Mo((CH3)3CN)2(N(CH3)2)2 adsorbed on Mo(110) precovered with 24.0 B per nm², 1.75 nm² cell
functional: rev-vdW-DF2
remark: this method missed its lab check on clean surfaces; the search may have missed a lower arrangement of the layer
ΔΔE_ads vs. clean surface (positive = weaker binding): 0.41 eV

(CH3)3CNH2 on rhodium(111) with a Me-amd precoverage of 2.5 per nm², 1.57 nm² cell, Me-amd: N,N'-dimethylacetamidinate
functional: rev-vdW-DF2
remark: this method missed its lab check on clean surfaces; the clean surface's cell may differ in width
ΔΔE_ads vs. clean surface (positive = weaker binding): 0.37 eV

N2 coadsorbed with acac on Ru(0001) (acac preadsorbed at 2.5 nm⁻²), 1.59 nm² cell, acac: acetylacetonate
functional: RPBE//rev-vdW-DF2
remark: the same calculation in rev-vdW-DF2 missed its lab check on clean surfaces; the clean surface's cell may differ in width
ΔΔE_ads vs. clean surface (positive = weaker binding): 0.30 eV

single O atom on the Ir(111) surface bearing 2.5 MeC(NMe)2 per nm², 1.61 nm² cell, Me-amd: N,N'-dimethylacetamidinate
functional: optB88-vdW//rev-vdW-DF2
remark: the same calculation in rev-vdW-DF2 missed its lab check on clean surfaces; the clean surface's cell may differ in width
ΔΔE_ads vs. clean surface (positive = weaker binding): -0.05 eV